Compound & Symmetry & Case & Functional & Remark & Result \\
\hline
TaVTi4Ga2 & I4/mmm & +2% biaxial strain in the (001) plane & HSE06 hybrid DFT & - & magnetic moment 0.45 μ_B/atom \\
ordered GaTe0.5S0.5 & #160 & - & PET-OMat-S+D3(BJ) (machine-learned potential) & - & average volume per atom 25.7 Å³/atom \\
stannite SnHgCu2Te4 & - & - & PBE0 & - & average volume per atom 30.3 Å³/atom \\
Al3NP2 & Imm2 & - & DFT (PBEsol) & - & compression modulus 110 GPa \\
Nb2YKCs2O8 & #156 & - & r2SCAN meta-GGA & - & average volume per atom 19.6 Å³/atom \\
W2Nb & Cmcm & +1.2% biaxial strain in the (100) plane & r2SCAN meta-GGA & - & N(E) within ~0.2 eV of EF 0.425 states/eV per atom; strain energy 7.390 meV per atom; mean in-plane stress (negative in compression) 5.864 GPa \\
ditantalum silicide (Ta2Si) & #164 & ε_biax = -1% in the (10-10) plane & HISS & - & min. optical phonon freq. at Γ (imag. as negative) 123.4 cm-1 \\
NiPtAl2 & P4/mmm & - & DFT (PBEsol) & - & min. optical phonon freq. at Γ (imag. as negative) 108.3 cm-1 \\
ordered In0.25Al0.75 & #65 & - & HSE06 hybrid DFT & - & calculated band-gap energy 0.00 eV \\
CaLi2OTe & #123 & - & LDA (VWN) & - & calculated minimum direct band gap 2.027 eV \\
TiBaP2 & #166 & - & PET-OMat-S (machine-learned potential) & - & average volume per atom 23.0 Å³/atom \\
LaZn2Ge2 & C2/m & - & OFR2 & doubtful: it includes the strain energy of another functional's geometry & formation energy per atom -0.50 eV atom⁻¹ \\
InV4SiC2 & #187 & - & MACE-MPA-0 (machine-learned potential) & - & formation energy per atom -0.46 eV atom⁻¹ \\
ZnAg3Sc2Mg2 & #115 & - & HSE06 hybrid DFT & - & formation energy per atom -0.27 eV atom⁻¹ \\
TlTeH & #2 & - & B3LYP & doubtful: the step to a band edge, which was taken from another method's bands, may not hold here & calculated minimum direct band gap 1.053 eV \\
Al2GaInLa & #63 & - & HSE12s & - & average volume per atom 22.4 Å³/atom \\
AlGaBAs3 & #156 & (0001) biaxial strain, ε∥ = +3%, ε⊥ = 0 & r2SCAN meta-GGA & - & average distance from each atom to its closest neighbor 2.307 angstrom; distance from arsenic to the closest atom in its first coordination shell 2.089 angstrom; maximum first-shell bond length around arsenic 2.466 angstrom \\
FeRh2In & P4/mmm & at 9 GPa & TASK & - & N(E) within ~0.2 eV of EF 0.561 states/eV per atom; average band velocity magnitude at EF 3.357 10⁵ m/s; spin polarization ratio near the Fermi energy -47.03 %; maximum atom-resolved spin moment 3.563 Bohr magnetons \\
GeSi5C2 & Pmm2 & +2.4% uniaxial strain along [100] & DFT (PBEsol) & without LO-TO splitting & highest Γ-point phonon frequency 644 cm-1 \\
CaYSn2 & Amm2 & - & BEEF-vdW & - & average volume per atom 29.2 Å³/atom \\
TiMoSi & Fmmm & on the lattice of ZrMoSi & r2SCAN meta-GGA & doubtful & e-ph coupling constant 0.958; electronic mean free path at T = 300 K 1.468 nm \\
In3Cu2 & #164 & - & HSE06 hybrid DFT & - & min. optical phonon freq. at Γ (imag. as negative) 67.11 cm-1 \\
Pt2FeMg & #123 & ε_biax = -0.5% in the (001) plane & revTPSS & - & average volume per atom 14.4 Å³/atom \\
Pt3PdHf2 & #99 & in the Hf2PdAu3 lattice & r²SCAN+D3(BJ)+SOC & - & calculated band-gap energy 0.00 eV \\
BaMg3La2 & P4/mmm & -1.5% uniaxial strain along [110] & PET-OMAD-S (machine-learned potential) & - & average volume per atom 32.7 Å³/atom \\
CoFeTa4 & #97 & - & DFT (PBEsol) & - & compression modulus 238 GPa \\
SrRbCO3F & #187 & in the KSrCO3F lattice & HSE06@PBE & - & calculated band-gap energy 6.11 eV \\
AlScY2O6 & #12 & - & SevenNet-0 (machine-learned potential) & - & G_VRH 66.04 GPa; Young's modulus E in the Hill approximation 175.0 GPa; maximum phonon frequency at Γ (simulation cell) 693.8 cm-1; ν_VRH 0.325; aggregate compressional wave velocity VP 7.174 km s⁻¹; speed of sound (shear waves, polycrystal) 3.655 km s⁻¹ \\
Ca4HgO5 & I4/m & on the lattice of Cd4HgO5 & r2SCAN meta-GGA & - & calculated minimum direct band gap 2.388 eV \\
Cs2NaTaTe4 & I-42m & - & r2SCAN meta-GGA & - & static εr 7.7 \\
Sn2ZnMgP3Sb & #1 & - & PBE0 & - & calculated band-gap energy 1.88 eV \\
Cu2V3 & #139 & at 9 GPa & vdW-DF3-opt1 & - & N(E) within ~0.2 eV of EF 0.703 states/eV per atom \\